Computed values

Formula  Space group  Case  Theory  Remark  Result
2H-molybdenum diselenide  P6_3/mmc  Sb_Mo, 1/8 substitution  r²SCAN+rVV10  doubtful: it includes the strain energy of another functional's geometry  substitutional energy 4.8 eV
trigonal Al2NP(11-20)  P3m1  3.5 Å thin film  DFT (PBEsol)  -  calculated band-gap energy 2.6 eV